Computed values

When pharmacolite (CaHAsO4·2H2O) is calculated with r2SCAN+rVV10, an upper bound, the energy barrier for polarization reversal is 77.1 meV/atom.